DFT results

crystal  system  functional  remark  initial-state oxygen 1s core-electron binding energy minus its mean value in the film without defects [eV]  O 1s binding energy shift without final-state effects, relative to the same atom in the absence of the defect [eV]
amorphous In-Zn oxide (In:Zn = 1:3)  O atom (bonded to 3 In and 1 Zn; 3.94 Å from the defect) at interstitial H (charge +1; as a hydroxyl; nearest metals Zn at 2.3 Å, Zn at 2.5 Å, Zn at 2.5 Å, Zn at 2.5 Å and In at 2.6 Å)  r2SCAN meta-GGA  not checked against measurements; a learned potential made the glass; without the cell's charged background, about 0.2 eV higher per unit of positive charge; with the core hole its sign may differ  -0.17  0.20
a-GaZnO (Ga:Zn = 2:1)  O atom (bonded to 2 Ga and 1 Zn; 2.79 Å from the defect) at interstitial H (charge -1; as H on metal; nearest metals Ga at 1.7 Å, Ga at 1.8 Å, Zn at 2.7 Å, Zn at 3.0 Å and Ga at 3.1 Å)  r2SCAN meta-GGA  not checked against measurements; a learned potential made the glass; usually not the lowest form at this charge; without the cell's charged background, about 0.2 eV higher per unit of positive charge; with the core hole its sign may differ  0.16  -0.18
amorphous In-Ga-Zn oxide (In:Ga:Zn = 2:1:3)  O atom (bonded to 4 Zn; 3.64 Å from the defect) at interstitial H (charge -1; as a hydroxyl; nearest metals In at 2.5 Å, In at 2.5 Å, Zn at 2.9 Å, In at 2.9 Å and Zn at 3.0 Å)  r2SCAN meta-GGA  not checked against measurements; a learned potential made the glass; metals trap two of the electrons, and in HSE06 such forms are almost never as stable as charge +1; includes a lasting rearrangement of the glass; without the cell's charged background, about 0.2 eV higher per unit of positive charge; with the core hole its sign may differ  0.36  -0.01
am-In2O3  O atom (bonded to 4 In; 3.40 Å from the defect) at interstitial H (charge -1; as a hydroxyl; nearest metals In at 2.6 Å, In at 2.7 Å, In at 2.7 Å, In at 2.9 Å and In at 3.5 Å)  r2SCAN meta-GGA  not checked against measurements; a learned potential made the glass; it may ionize in a larger cell; metals trap two of the electrons, and in HSE06 such forms are almost never as stable as charge +1; includes a lasting rearrangement of the glass; without the cell's charged background, about 0.2 eV higher per unit of positive charge; with the core hole its sign may differ  0.18  -0.05
amorphous Ga-Zn oxide (Ga:Zn = 1:1)  O atom (bonded to 1 Ga and 2 Zn; 2.65 Å from the defect) at interstitial H (charge +1; as a hydroxyl; nearest metals Ga at 2.4 Å, Ga at 2.4 Å, Zn at 2.5 Å, Zn at 2.6 Å and Zn at 2.9 Å)  r2SCAN meta-GGA  not checked against measurements; a learned potential made the glass; without the cell's charged background, about 0.2 eV higher per unit of positive charge; with the core hole its sign may differ  -0.01  0.07
amorphous In-Ga-Zn-O (In:Ga:Zn = 1:2:1)  O atom (bonded to 2 Ga and 2 Zn; 3.30 Å from the defect) at an O vacancy (charge 0; the missing O was bonded to 2 Ga and 1 Zn; nearest metals Zn at 1.6 Å, Ga at 1.7 Å, Ga at 2.3 Å, Ga at 2.8 Å and Zn at 3.7 Å)  r2SCAN meta-GGA  not checked against measurements; a learned potential made the glass; with the core hole its sign may differ  0.51  0.06
amorphous In-Ga-Zn oxide (In:Ga:Zn = 2:1:1)  O atom (bonded to 2 In and 2 Zn; 3.28 Å from the defect) at interstitial H (charge -1; as H on metal; nearest metals In at 1.8 Å, In at 2.7 Å, Zn at 2.8 Å, Zn at 2.9 Å and Zn at 3.5 Å)  r2SCAN meta-GGA  not checked against measurements; a learned potential made the glass; usually not the lowest form at this charge; without the cell's charged background, about 0.2 eV higher per unit of positive charge; with the core hole its sign may differ  -0.11  0.23
amorphous InGaZnO4 cooled from the melt at 3 K/ps  O atom (bonded to 1 In and 2 Ga; 2.58 Å from the defect) at an O vacancy with one H 2.9 Å away (charge -1; as H on metal; the missing O was bonded to 3 In; the metals nearest to the vacant site are In at 1.9 Å, In at 1.9 Å, In at 2.0 Å, Zn at 2.9 Å and Ga at 3.5 Å)  r2SCAN meta-GGA  not checked against measurements; a learned potential made the glass; metals trap two of the electrons, and in HSE06 such forms are almost never as stable as charge +1; includes a lasting rearrangement of the glass; without the cell's charged background, about 0.2 eV higher per unit of positive charge; with the core hole its sign may differ  0.26  -0.10
amorphous In-Ga oxide (In:Ga = 1:5)  O atom (bonded to 1 In and 2 Ga; to 1 In and 1 Ga without the defect; 2.79 Å from the defect) at an O vacancy (charge +2; the missing O was bonded to 4 Ga; nearest metals Ga at 2.2 Å, Ga at 2.3 Å, Ga at 3.1 Å, Ga at 3.1 Å and Ga at 3.1 Å)  r2SCAN meta-GGA  not checked against measurements; a learned potential made the glass; includes a lasting rearrangement of the glass; without the cell's charged background, about 0.2 eV higher per unit of positive charge; with the core hole its sign may differ  0.19  0.63
amorphous In-Ga-Zn-O (In:Ga:Zn = 4:2:3)  O atom (bonded to 3 In and 1 Zn; 3.56 Å from the defect) at an O vacancy with one H 2.7 Å away (charge -1; as H on metal; the missing O was bonded to 1 In, 1 Ga and 1 Zn; the metals nearest to the vacant site are Zn at 1.8 Å, In at 1.8 Å, In at 2.8 Å, In at 2.9 Å and Ga at 3.1 Å)  r2SCAN meta-GGA  not checked against measurements; a learned potential made the glass; metals trap two of the electrons, and in HSE06 such forms are almost never as stable as charge +1; without the cell's charged background, about 0.2 eV higher per unit of positive charge; with the core hole its sign may differ  -0.02  -0.25
a-GaZnO (Ga:Zn = 1:5)  O atom (of a hydroxyl; neighbours Ga at 1.89 Å (which has 4 O), Zn at 2.10 Å (3 O), Zn at 2.44 Å (5 O); H at 0.995 Å; 1.0 Å from the defect) at an O vacancy holding two H (charge +2; as one H on metal and a hydroxyl; the missing O was bonded to 4 Zn; nearest metals Zn at 1.9 Å, Zn at 2.0 Å, Zn at 2.4 Å, Zn at 2.7 Å and Zn at 3.5 Å)  r2SCAN meta-GGA  not checked against measurements; a learned potential made the glass; without the cell's charged background, about 0.2 eV higher per unit of positive charge; with the core hole its sign may differ  0.94  1.32
a-InZnO (In:Zn = 2:1)  O atom (bonded to 3 In; 2.73 Å from the defect) at an O vacancy (charge +2; the missing O was bonded to 3 In and 1 Zn; nearest metals Zn at 2.0 Å, In at 2.4 Å, In at 2.5 Å, In at 2.6 Å and In at 3.3 Å)  r2SCAN meta-GGA  not checked against measurements; a learned potential made the glass; without the cell's charged background, about 0.2 eV higher per unit of positive charge; with the core hole its sign may differ  -0.35  0.25